DFT results

fluorite-type PtAl₂ (Fm3̄m), uniaxial strain ∥ [111]: -1.2%; HSE06 (remark: without LO-TO splitting); highest Γ-point phonon frequency 300 cm⁻¹
Ta2NbAsN2 (Amm2); HSE12s; bulk modulus B0 288 GPa
Hg₆S₅Se (P31m), lattice fixed to that of Cd₆S₅Se; HSE12; theoretical band gap Eg 0.7 eV
LiRhPdZn (F-43m); HSE06; bulk modulus B0 129 GPa
KRbAg₂ZrTe₄ (P2); PBEsol; bulk modulus B0 22 GPa
AuSnAs (R3m); PBEsol; volume 29 Å^3/atom
K2NiF4-type Sr₂TiO₄, +1.5% biaxial strain in (110), no Poisson relaxation; PET-OMAD-S (machine-learned potential); total energy per atom referenced to zero strain 5.704 meV/atom; average in-plane stress (tensile positive) 4.364 GPa
BaAuGa₃ (I4mm); r2SCAN+rVV10; electronic density of states near the Fermi level (within about 0.2 eV) 0.391 states/eV per atom